DFT results

PrRu3B2 (P6/mmm), -3% biaxial strain in (0001), no Poisson relaxation by GGA-PBEsol => mean nearest-neighbor separation 2.266 Å, distance from ruthenium to the closest atom in its first coordination shell 2.129 Å, longest Ru bond length in the first coordination shell 2.129 Å
CaCl2-type platinum dioxide, +1.2% equibiaxial strain in (001) by r²SCAN => average volume per atom 11.0 A^3/atom